Calculations on the O/Ru(0001) system after a total O$_2$ exposure of 30 L at T = 400 K with kinetic Monte Carlo on PET-MAD (a learned potential) yield an O$_{ads}$ coverage of 0.82 ML.